- Mg$_2$FeO$_4$ [No. 65], collinear up-up-down state: PBEsol magnetization M 0.1 μB/atom